vdW-DF2 gives Pd3PtNi4Sn8 [I4mm] (remark: doubtful: the cell and its end members may not have kept one structure) an energy of mixing from PdNiSn2 and PtNiSn2 in the P4mm structure of -0.384 meV/atom.